Relaxed structures from a DFT study of these cases:
- a Ga vacancy with added 3 H near the interface of amorphous Al2O3 on β-Ga2O3(-201)
- a Ga vacancy near the interface of amorphous Al2O3 on β-Ga2O3(-201)

They can include metastable forms and reference structures, such as a clean host or a free molecule. Learned potentials proposed many of the starting structures, and made any amorphous part.

A periodic cell (Al48Ga59O162, charge +3, net moment 4 μB), relaxed in r2SCAN:
269
Lattice="10.5862 0 0 0.3246 10.5813 0 0 0 25.3893" pbc="T T T"
Al 0.444 9.929 0.013
Ga 5.95 8.677 0.128
Ga 3.657 6.657 0.198
Ga 9.864 2.24 0.34
Ga 7.802 0.138 0.406
Ga 1.679 4.217 0.464
O 3.365 4.855 0.801
O 5.425 6.938 0.766
O 7.597 9.062 1.017
O 0.968 2.648 1.074
O 0.39 5.502 1.063
O 8.383 6.127 1.135
O 4.752 9.947 1.085
O 9.573 0.457 1.156
O 6.646 1.43 1.25
O 3.868 1.904 1.23
O 6.188 4.018 1.163
O 2.591 7.691 1.258
O 10.476 8.48 1.277
O 1.835 10.42 1.291
O 8.781 3.376 1.369
Ga 6.433 5.874 1.997
Ga 4.329 3.755 2.068
Ga 3.2 9.265 2.139
Ga 2.071 1.586 2.219
Ga 1.025 7.176 2.213
Ga 8.681 8.002 2.163
Ga 5.063 0.772 2.396
Ga 9.365 4.933 2.449
Ga 7.262 2.882 2.471
Ga 10.838 10.094 2.609
O 2.748 3.204 3.137
O 4.928 5.297 3.117
O 7.109 7.336 3.135
O 9.883 6.697 3.238
O 3.314 0.365 3.281
O 5.504 2.49 3.314
O 7.668 4.609 3.351
O 2.052 6.027 3.401
O 4.274 8.183 3.395
O 1.483 8.814 3.386
O 9.259 9.416 3.433
O 0.626 1.055 3.473
O 10.503 3.916 3.544
O 6.442 10.24 3.506
O 8.318 1.752 3.594
Ga 3.762 6.49 3.908
Ga 1.64 4.354 4.031
Ga 5.976 8.512 3.985
Ga 7.799 0.072 4.114
Ga 10.01 2.247 4.119
Ga 3.203 0.461 5.127
Ga 9.758 6.849 5.101
Ga 5.403 2.576 5.155
Ga 7.593 4.713 5.19
Ga 1.384 8.915 5.224
O 4.886 0.916 5.749
O 9.278 5.181 5.739
O 0.844 7.247 5.738
O 7.068 3.046 5.774
O 3.661 6.58 5.831
O 3.067 9.39 5.755
O 2.081 1.664 5.94
O 4.246 3.784 5.859
O 1.496 4.466 5.905
O 8.611 8.006 5.944
O 5.848 8.663 5.884
O 7.703 0.206 5.961
O 9.888 2.371 5.975
O 6.447 5.901 5.954
O 10.804 10.133 5.957
Ga 4.855 5.34 6.806
Ga 8.15 1.972 6.949
Ga 2.692 3.209 6.854
Ga 1.893 6.208 6.948
Ga 7.063 7.444 6.946
Ga 4.078 8.304 6.939
Ga 6.272 10.388 6.907
Ga 0.523 1.089 6.957
Ga 10.297 4.107 6.975
Ga 9.251 9.544 6.951
O 3.17 4.942 7.869
O 5.271 7.059 7.945
O 9.349 0.756 7.956
O 6.627 1.312 7.988
O 0.948 2.872 7.962
O 8.702 3.536 8.004
O 0.382 5.606 8.027
O 2.514 7.73 7.974
O 7.431 9.165 7.957
O 4.715 9.852 8.019
O 1.568 0.049 8.2
O 8.082 6.389 8.249
O 10.27 8.503 8.208
O 3.749 2.243 8.261
O 5.794 4.272 8.303
Ga 9.797 6.822 8.735
Ga 3.242 0.513 8.777
Ga 5.532 2.474 8.768
Ga 7.55 4.724 8.806
Ga 1.393 8.953 8.796
Ga 3.709 4.43 9.513
Ga 9.182 0.951 9.789
Ga 0.82 3.005 9.805
Ga 5.167 7.197 9.79
Ga 7.214 9.388 9.794
O 8.901 9.879 10.303
O 0.266 1.373 10.428
O 6.842 7.674 10.408
O 4.08 8.608 10.357
O 2.471 3.516 10.451
O 4.656 5.598 10.509
O 5.768 0.01 10.604
O 3.092 0.668 10.631
O 7.946 2.092 10.576
O 5.226 2.817 10.6
O 10.135 4.142 10.56
O 9.902 6.975 10.649
O 1.117 9.174 10.598
O 7.472 4.91 10.695
Ga 9.996 8.893 11.422
Ga 1.359 0.181 11.64
Ga 8.573 3.557 11.608
Ga 6.43 1.488 11.652
Ga 3.488 2.369 11.705
Ga 10.597 5.553 11.655
Ga 7.803 6.659 11.742
Ga 4.557 9.992 11.727
Ga 5.696 4.552 11.804
O 1.351 7.346 12.489
O 1.925 1.837 12.629
O 8.573 8.204 12.554
O 10.644 10.272 12.604
O 4.746 1.187 12.717
O 6.914 3.285 12.726
O 4.127 3.912 12.675
O 1.28 4.753 12.728
O 7.521 0.451 12.83
O 9.088 5.47 12.793
O 6.332 6.079 12.784
O 5.712 8.905 12.822
O 2.945 9.775 12.755
O 9.677 2.626 12.861
O 3.54 6.83 12.87
Ga 0.812 3.054 13.344
Ga 9.22 0.913 13.356
Ga 2.999 5.2 13.366
O 0.644 7.861 13.354
Ga 7.398 9.343 13.408
Ga 5.121 7.31 13.523
Al 4.687 1.193 14.514
Al 6.885 3.382 14.531
Al 2.796 9.704 14.511
Al 9.117 5.538 14.617
O 6.309 1.761 14.976
O 4.485 10.156 15.014
O 1.279 0.293 15.134
O 8.532 3.899 15.075
O 9.094 1.015 15.201
O 0.844 3.076 15.219
O 5.663 4.532 15.191
O 2.852 4.973 15.169
O 0.195 5.871 15.164
O 3.554 2.3 15.325
O 7.998 6.708 15.331
O 7.301 9.51 15.262
O 5.336 7.408 15.368
O 2.293 8.297 15.455
Al 0.706 7.509 15.63
O 10.014 8.74 15.628
Al 6.413 6.074 15.902
Al 1.904 1.735 15.962
Al 4.079 3.895 16.042
Al 7.311 0.701 16.101
Al 1.283 4.703 16.192
Al 5.55 9.09 16.222
Al 10.544 10.412 16.214
Al 9.543 2.742 16.254
Al 8.401 8.353 16.471
O 5.731 0.214 17.12
O 0.105 1.488 17.094
O 7.913 2.288 17.067
O 10.4 4.131 17.196
O 1.259 7.025 17.293
O 8.716 10.265 17.276
O 2.61 4.153 17.363
O 6.846 5.267 17.403
O 6.741 8.157 17.382
Al 2.41 8.465 17.391
O 4.042 9.179 17.401
O 1.084 9.666 17.516
O 2.642 1.163 17.553
O 5.055 3.495 17.657
O 9.195 7.186 17.735
Al 4.15 0.279 17.934
Al 6.921 3.426 18.099
Al 1.103 0.638 18.289
Al 8.102 5.944 18.391
Al 3.757 4.127 18.687
Al 10.732 7.406 18.692
Al 7.671 0.526 18.761
Al 10.171 4.132 18.93
O 8.413 4.274 18.993
Al 6.617 8.298 19.15
O 6.619 1.937 19.216
O 2.211 8.051 19.423
O 4.119 5.584 19.622
O 10.682 5.775 19.563
O 4.361 0.502 19.694
O 7.568 9.652 19.74
O 9.114 0.853 19.84
O 7.442 6.824 19.759
O 4.947 8.364 19.758
O 1.038 0.269 19.949
O 0.453 2.919 19.868
O 10.277 8.638 19.906
O 3.451 2.976 19.995
Al 3.619 7.212 20.098
Al 5.183 2.116 20.319
Al 1.926 3.126 20.842
Al 1.206 9.155 20.836
Al 4.409 9.747 20.798
Al 10.543 1.359 20.986
O 5.788 3.752 20.966
Al 8.998 9.539 20.96
Al 4.977 5.313 21.335
Al 0.294 5.837 21.319
Al 7.934 6.48 21.429
O 1.631 4.692 21.692
O 2.872 9.469 21.72
O 9.213 5.246 21.833
O 4.04 6.88 21.782
O 0.91 7.376 21.929
O 10.542 10.269 21.883
O 5.375 1.509 21.996
O 1.539 1.86 21.964
O 8.623 8.014 21.955
O 6.352 6.244 22.091
O 5.504 9.348 22.109
O 9.442 2.222 22.207
O 7.788 0.002 22.276
Al 6.133 0.098 22.76
Al 5.585 3.167 22.789
O 4.252 4.416 22.756
Al 5.445 7.656 22.835
Al 8.86 3.755 22.905
Al 9.212 0.655 23.234
Al 2.622 4.77 23.195
O 7.175 3.726 23.499
Al 3.09 9.428 23.537
Al 1.726 1.729 23.7
Al 0.977 7.393 23.69
Al 8.602 8.252 23.725
O 6.887 7.96 23.991
O 3.049 0.543 24.081
O 2.042 3.412 24.16
O 2.176 6.163 24.191
O 9.873 7.022 24.208
O 4.236 8.168 24.172
O 1.502 8.977 24.215
O 0.209 1.028 24.33
O 5.261 2.434 24.42
O 9.756 4.137 24.389
O 9.385 9.718 24.375
O 6.204 10.509 24.509
O 8.243 1.661 24.646
Al 4.481 0.98 25.139
Al 6.816 2.888 25.157
Al 9.591 5.644 25.281

A periodic cell (Al48Ga59O162, charge +2, net moment 1 μB), relaxed in r2SCAN:
269
Lattice="10.5862 0 0 0.3246 10.5813 0 0 0 25.3893" pbc="T T T"
Al 0.461 9.927 0.015
Ga 5.971 8.678 0.12
Ga 3.675 6.657 0.191
Ga 9.881 2.24 0.346
Ga 7.823 0.138 0.407
Ga 1.69 4.226 0.449
O 3.378 4.856 0.804
O 5.445 6.937 0.764
O 7.606 9.069 1.029
O 0.984 2.66 1.083
O 0.402 5.512 1.06
O 8.396 6.132 1.137
O 4.765 9.944 1.087
O 9.59 0.458 1.169
O 3.881 1.904 1.228
O 6.207 4.018 1.155
O 6.659 1.427 1.253
O 2.61 7.687 1.261
O 10.491 8.48 1.284
O 1.851 10.42 1.296
O 8.807 3.376 1.385
Ga 6.45 5.874 1.995
Ga 4.342 3.755 2.065
Ga 3.216 9.264 2.139
Ga 2.085 1.589 2.218
Ga 1.041 7.175 2.213
Ga 8.695 8.003 2.161
Ga 5.078 0.772 2.392
Ga 9.383 4.935 2.447
Ga 7.278 2.883 2.466
Ga 10.853 10.094 2.613
O 2.768 3.201 3.146
O 4.943 5.297 3.115
O 7.125 7.336 3.138
O 9.896 6.697 3.24
O 3.328 0.366 3.28
O 5.517 2.498 3.308
O 7.68 4.614 3.349
O 2.067 6.025 3.402
O 4.289 8.18 3.394
O 1.496 8.813 3.39
O 9.274 9.415 3.438
O 0.641 1.057 3.477
O 6.456 10.241 3.505
O 8.33 1.753 3.595
O 10.518 3.919 3.55
Ga 3.777 6.489 3.912
Ga 1.657 4.353 4.034
Ga 5.991 8.512 3.984
Ga 7.811 0.073 4.113
Ga 10.023 2.249 4.12
Ga 3.213 0.466 5.128
Ga 5.411 2.592 5.148
Ga 9.764 6.856 5.103
Ga 7.599 4.724 5.188
Ga 1.391 8.918 5.227
O 4.9 0.929 5.728
O 9.287 5.186 5.737
O 0.853 7.248 5.736
O 3.077 9.391 5.746
O 7.079 3.054 5.765
O 3.668 6.58 5.833
O 2.09 1.667 5.944
O 4.255 3.794 5.862
O 1.506 4.466 5.908
O 8.619 8.011 5.947
O 5.86 8.666 5.877
O 7.712 0.211 5.959
O 9.896 2.374 5.976
O 6.453 5.909 5.955
O 10.812 10.137 5.96
Ga 4.864 5.349 6.823
Ga 8.156 1.981 6.947
Ga 2.704 3.21 6.861
Ga 1.904 6.21 6.948
Ga 4.089 8.314 6.941
Ga 6.279 10.401 6.896
Ga 0.532 1.091 6.965
Ga 10.304 4.111 6.976
Ga 7.065 7.453 6.954
Ga 9.257 9.549 6.957
O 3.176 4.941 7.877
O 9.351 0.76 7.957
O 6.632 1.326 7.978
O 0.95 2.873 7.964
O 8.709 3.544 8.002
O 0.39 5.611 8.026
O 5.271 7.068 7.951
O 2.52 7.735 7.968
O 7.434 9.173 7.955
O 4.724 9.883 7.97
O 1.579 0.047 8.203
O 8.093 6.394 8.244
O 10.284 8.507 8.206
O 3.753 2.244 8.264
O 5.809 4.274 8.292
Ga 9.805 6.828 8.735
Ga 3.257 0.503 8.787
Ga 5.537 2.482 8.77
Ga 7.555 4.734 8.808
Ga 1.408 8.953 8.809
Ga 3.697 4.424 9.529
Ga 9.162 0.952 9.791
Ga 0.807 3.003 9.809
Ga 5.112 7.237 9.809
Ga 7.191 9.386 9.793
O 8.884 9.876 10.294
O 0.247 1.373 10.426
O 6.826 7.67 10.397
O 4.056 8.625 10.355
O 2.453 3.515 10.458
O 4.65 5.601 10.503
O 5.751 0.022 10.59
O 3.073 0.68 10.633
O 7.924 2.095 10.572
O 5.208 2.832 10.594
O 10.12 4.143 10.558
O 9.901 6.978 10.644
O 1.096 9.181 10.601
O 7.465 4.914 10.694
Ga 9.976 8.897 11.421
Ga 1.34 0.183 11.644
Ga 8.554 3.556 11.608
Ga 6.404 1.483 11.658
Ga 3.473 2.358 11.714
Ga 10.58 5.554 11.657
Ga 7.777 6.664 11.738
Ga 4.521 9.945 11.692
Ga 5.676 4.556 11.803
O 1.331 7.35 12.487
O 8.553 8.207 12.549
O 1.902 1.839 12.631
O 10.62 10.275 12.601
O 4.728 1.187 12.716
O 6.895 3.287 12.722
O 4.107 3.912 12.673
O 1.259 4.753 12.734
O 7.507 0.448 12.823
O 9.071 5.479 12.79
O 6.312 6.08 12.782
O 5.697 8.902 12.814
O 2.915 9.779 12.755
O 9.659 2.623 12.855
O 3.515 6.827 12.893
Ga 0.791 3.053 13.35
Ga 9.199 0.913 13.365
Ga 2.98 5.195 13.374
O 0.624 7.864 13.352
Ga 7.377 9.345 13.411
Ga 5.101 7.314 13.524
Al 4.664 1.18 14.518
Al 6.868 3.381 14.531
Al 2.762 9.7 14.511
Al 9.098 5.546 14.614
O 6.289 1.761 14.966
O 4.452 10.139 14.992
O 1.25 0.292 15.136
O 8.518 3.906 15.057
O 9.079 1.023 15.204
O 0.821 3.074 15.222
O 5.644 4.531 15.186
O 2.83 4.961 15.174
O 10.762 5.878 15.167
O 3.528 2.29 15.329
O 7.976 6.71 15.327
O 7.28 9.51 15.26
O 5.315 7.407 15.368
O 2.262 8.297 15.463
Al 0.679 7.516 15.646
O 9.986 8.745 15.636
Al 6.393 6.074 15.899
Al 1.874 1.725 15.978
Al 4.059 3.886 16.043
Al 7.264 0.711 16.133
Al 9.525 2.742 16.243
Al 1.262 4.704 16.198
Al 5.515 9.097 16.22
Al 10.511 10.418 16.231
Al 8.37 8.369 16.475
O 7.892 2.315 17.04
O 5.656 0.222 17.059
O 0.084 1.49 17.101
O 10.377 4.134 17.191
O 1.234 7.022 17.302
O 8.677 10.284 17.282
O 2.584 4.157 17.374
O 6.828 5.267 17.399
O 6.718 8.166 17.38
Al 2.384 8.466 17.421
O 4.014 9.176 17.403
O 1.052 9.667 17.525
O 2.607 1.159 17.562
O 5.032 3.503 17.642
O 9.169 7.185 17.734
Al 4.117 0.278 17.936
Al 6.901 3.419 18.092
Al 1.064 0.634 18.321
Al 8.084 5.936 18.388
Al 3.744 4.126 18.688
Al 10.703 7.39 18.693
Al 7.748 0.549 18.842
Al 10.154 4.115 18.927
O 8.397 4.268 18.991
Al 6.619 8.305 19.15
O 6.601 1.934 19.183
O 2.238 8.046 19.412
O 4.128 5.577 19.624
O 10.672 5.758 19.558
O 4.362 0.496 19.692
O 7.55 9.652 19.748
O 0.446 2.891 19.844
O 7.432 6.819 19.755
O 4.952 8.361 19.761
O 9.135 0.735 19.894
O 10.309 8.617 19.91
O 1.14 0.251 19.973
O 3.453 2.97 19.991
Al 3.634 7.207 20.1
Al 5.192 2.103 20.305
Al 1.918 3.093 20.826
Al 1.236 9.168 20.823
Al 4.414 9.744 20.798
Al 10.517 1.314 20.948
Al 9.04 9.609 20.911
O 5.796 3.744 20.962
Al 4.995 5.308 21.333
Al 0.303 5.825 21.313
Al 7.953 6.495 21.421
O 1.635 4.67 21.676
O 2.896 9.438 21.735
O 9.221 5.245 21.833
O 4.059 6.87 21.784
O 0.937 7.349 21.927
O 8.646 8.032 21.924
O 10.585 10.25 21.912
O 5.395 1.5 21.988
O 1.545 1.85 21.964
O 6.373 6.24 22.093
O 5.515 9.345 22.11
O 9.474 2.22 22.232
O 8.136 10.567 22.312
Al 6.152 0.09 22.756
Al 5.599 3.158 22.777
O 4.266 4.412 22.757
Al 5.465 7.653 22.829
Al 8.879 3.748 22.904
Al 9.243 0.657 23.234
Al 2.63 4.759 23.176
O 7.188 3.717 23.494
Al 3.106 9.418 23.54
Al 1.735 1.723 23.688
Al 0.991 7.387 23.681
Al 8.623 8.283 23.682
O 6.913 7.968 23.983
O 3.059 0.536 24.083
O 2.054 3.407 24.156
O 2.186 6.148 24.189
O 9.884 7.037 24.199
O 4.255 8.158 24.176
O 1.522 8.964 24.227
O 0.231 1.026 24.35
O 5.272 2.43 24.414
O 9.762 4.15 24.395
O 9.406 9.724 24.394
O 6.212 10.507 24.509
O 8.261 1.667 24.663
Al 4.491 0.977 25.134
Al 6.827 2.884 25.147
Al 9.601 5.663 25.274

A periodic cell (Al48Ga59O162, charge +2, net moment 3 μB), relaxed in r2SCAN:
269
Lattice="10.5862 0 0 0.3246 10.5813 0 0 0 25.3893" pbc="T T T"
Al 0.466 9.927 0.011
Ga 5.976 8.676 0.115
Ga 3.679 6.654 0.185
Ga 9.886 2.241 0.343
Ga 7.83 0.135 0.404
Ga 1.69 4.229 0.439
O 3.378 4.855 0.809
O 5.448 6.935 0.766
O 7.604 9.07 1.037
O 0.985 2.666 1.088
O 0.402 5.514 1.061
O 8.396 6.131 1.139
O 4.768 9.939 1.09
O 9.594 0.458 1.174
O 3.884 1.901 1.226
O 6.209 4.013 1.156
O 6.661 1.42 1.258
O 2.616 7.682 1.264
O 10.493 8.478 1.288
O 1.855 10.418 1.298
O 8.812 3.371 1.393
Ga 6.452 5.872 1.993
Ga 4.343 3.751 2.062
Ga 3.22 9.261 2.134
Ga 2.088 1.587 2.213
Ga 1.042 7.171 2.207
Ga 8.696 8.001 2.16
Ga 5.083 0.767 2.386
Ga 9.385 4.931 2.443
Ga 7.279 2.878 2.463
Ga 10.855 10.091 2.61
O 4.945 5.293 3.117
O 7.126 7.333 3.143
O 2.772 3.196 3.15
O 9.896 6.693 3.24
O 3.331 0.364 3.279
O 5.518 2.491 3.311
O 7.68 4.61 3.349
O 2.064 6.024 3.405
O 4.287 8.181 3.402
O 1.499 8.81 3.39
O 9.277 9.411 3.443
O 0.645 1.054 3.479
O 6.452 10.241 3.517
O 8.328 1.753 3.603
O 10.517 3.92 3.556
Ga 3.777 6.487 3.904
Ga 1.658 4.349 4.029
Ga 5.991 8.51 3.983
Ga 7.813 0.07 4.111
Ga 10.024 2.246 4.113
Ga 3.209 0.464 5.121
Ga 5.409 2.579 5.148
Ga 9.763 6.851 5.099
Ga 7.597 4.716 5.185
Ga 1.39 8.915 5.223
O 9.281 5.185 5.742
O 0.849 7.248 5.741
O 4.89 0.922 5.751
O 7.072 3.05 5.774
O 3.666 6.579 5.832
O 3.072 9.394 5.756
O 2.089 1.665 5.944
O 4.253 3.785 5.859
O 1.504 4.467 5.906
O 8.615 8.006 5.946
O 5.853 8.663 5.884
O 7.708 0.206 5.96
O 9.895 2.372 5.972
O 6.451 5.902 5.955
O 10.811 10.133 5.96
Ga 4.859 5.34 6.81
Ga 8.155 1.974 6.942
Ga 2.699 3.21 6.855
Ga 1.9 6.207 6.948
Ga 7.066 7.445 6.949
Ga 4.083 8.305 6.937
Ga 6.276 10.389 6.902
Ga 0.527 1.092 6.959
Ga 10.302 4.108 6.972
Ga 9.254 9.546 6.951
O 3.177 4.939 7.873
O 5.271 7.06 7.946
O 9.35 0.758 7.955
O 6.634 1.311 7.984
O 0.95 2.874 7.961
O 8.708 3.536 8.002
O 0.387 5.608 8.026
O 2.518 7.732 7.974
O 7.43 9.167 7.957
O 4.718 9.857 8.015
O 1.573 0.05 8.199
O 8.086 6.388 8.247
O 10.273 8.504 8.203
O 3.756 2.246 8.264
O 5.802 4.268 8.299
Ga 9.8 6.823 8.734
Ga 3.246 0.514 8.781
Ga 5.543 2.47 8.773
Ga 7.556 4.723 8.807
Ga 1.394 8.955 8.796
Ga 3.718 4.403 9.515
Ga 9.164 0.96 9.788
Ga 0.808 3.01 9.806
Ga 5.151 7.199 9.793
Ga 7.196 9.396 9.794
O 8.887 9.883 10.291
O 0.251 1.377 10.418
O 6.831 7.677 10.398
O 4.067 8.61 10.363
O 2.458 3.515 10.45
O 4.647 5.596 10.502
O 5.75 0.023 10.598
O 3.079 0.671 10.631
O 7.923 2.102 10.567
O 5.204 2.83 10.595
O 10.121 4.149 10.553
O 9.898 6.981 10.642
O 1.102 9.179 10.592
O 7.463 4.917 10.693
Ga 9.979 8.9 11.415
Ga 1.339 0.185 11.637
Ga 8.558 3.562 11.61
Ga 6.413 1.494 11.665
Ga 3.469 2.371 11.714
Ga 10.585 5.558 11.655
Ga 7.786 6.666 11.741
Ga 4.537 9.998 11.738
Ga 5.679 4.56 11.811
O 1.322 7.341 12.494
O 8.555 8.213 12.544
O 1.902 1.84 12.622
O 10.622 10.28 12.592
O 4.725 1.19 12.722
O 6.896 3.288 12.721
O 4.107 3.918 12.672
O 1.265 4.751 12.725
O 2.914 9.774 12.748
O 7.512 0.449 12.817
O 9.665 2.623 12.847
O 9.073 5.482 12.785
O 6.312 6.089 12.777
O 5.703 8.904 12.806
O 3.526 6.833 12.86
O 0.618 7.876 13.348
Ga 9.204 0.915 13.368
Ga 0.795 3.054 13.353
Ga 2.98 5.207 13.369
Ga 7.383 9.348 13.416
Ga 5.101 7.321 13.526
Al 4.66 1.183 14.535
Al 6.871 3.385 14.537
Al 2.753 9.704 14.511
Al 9.097 5.555 14.614
O 6.288 1.765 14.957
O 8.523 3.913 15.045
O 4.445 10.136 14.976
O 1.246 0.302 15.127
O 9.08 1.029 15.2
O 0.822 3.083 15.22
O 5.645 4.539 15.178
O 2.832 4.975 15.167
O 10.761 5.889 15.16
O 3.522 2.297 15.33
O 7.971 6.718 15.318
O 7.274 9.515 15.258
O 5.309 7.411 15.366
O 2.254 8.299 15.457
O 9.977 8.755 15.634
Al 0.67 7.527 15.653
Al 6.393 6.081 15.899
Al 1.865 1.73 15.987
Al 4.057 3.894 16.042
Al 7.252 0.723 16.144
Al 9.523 2.751 16.238
Al 1.261 4.717 16.198
Al 5.506 9.105 16.221
Al 10.505 10.426 16.234
Al 8.364 8.385 16.482
O 5.632 0.234 17.036
O 7.885 2.334 17.018
O 0.083 1.498 17.097
O 10.375 4.142 17.186
O 1.228 7.024 17.301
O 8.664 10.295 17.281
O 2.585 4.167 17.367
O 6.83 5.272 17.394
O 6.711 8.174 17.378
Al 2.378 8.47 17.435
O 4.008 9.182 17.398
O 1.047 9.674 17.52
O 2.597 1.163 17.565
O 5.03 3.513 17.632
O 9.165 7.19 17.731
Al 4.107 0.284 17.939
Al 6.898 3.42 18.088
Al 1.049 0.637 18.334
Al 8.085 5.934 18.387
Al 3.745 4.129 18.685
Al 10.698 7.386 18.696
Al 7.767 0.557 18.868
Al 10.154 4.11 18.924
O 8.397 4.266 18.985
O 6.599 1.936 19.167
Al 6.622 8.306 19.151
O 2.251 8.045 19.401
O 4.133 5.577 19.623
O 10.671 5.752 19.554
O 4.369 0.495 19.691
O 7.55 9.651 19.749
O 0.452 2.883 19.831
O 7.432 6.816 19.752
O 4.955 8.362 19.76
O 9.146 0.717 19.895
O 10.325 8.607 19.912
O 1.174 0.246 19.978
O 3.459 2.968 19.984
Al 3.64 7.206 20.1
Al 5.2 2.101 20.299
Al 1.922 3.081 20.819
Al 1.245 9.178 20.815
Al 4.415 9.745 20.797
Al 10.511 1.302 20.934
Al 9.057 9.621 20.894
O 5.801 3.742 20.96
Al 5.002 5.306 21.332
Al 0.309 5.819 21.31
Al 7.961 6.495 21.418
O 1.64 4.661 21.668
O 2.903 9.426 21.738
O 9.226 5.241 21.832
O 4.066 6.866 21.784
O 0.948 7.335 21.93
O 8.655 8.03 21.914
O 10.597 10.245 21.916
O 5.406 1.498 21.985
O 1.552 1.848 21.963
O 6.381 6.238 22.092
O 5.516 9.344 22.111
O 9.484 2.218 22.24
O 8.144 10.553 22.324
Al 6.16 0.086 22.755
Al 5.605 3.156 22.772
O 4.272 4.41 22.756
Al 5.472 7.651 22.825
Al 8.887 3.743 22.903
Al 9.252 0.657 23.229
Al 2.633 4.754 23.167
O 7.193 3.715 23.493
Al 3.11 9.413 23.539
Al 1.738 1.72 23.682
Al 0.995 7.382 23.679
Al 8.629 8.293 23.666
O 6.92 7.971 23.98
O 3.062 0.532 24.083
O 2.058 3.404 24.155
O 2.189 6.139 24.192
O 9.886 7.043 24.198
O 4.26 8.152 24.178
O 1.528 8.958 24.232
O 0.237 1.024 24.356
O 5.275 2.429 24.412
O 9.763 4.151 24.401
O 9.412 9.725 24.4
O 6.213 10.506 24.509
O 8.264 1.668 24.669
Al 4.493 0.977 25.128
Al 6.831 2.883 25.14
Al 9.6 5.669 25.271
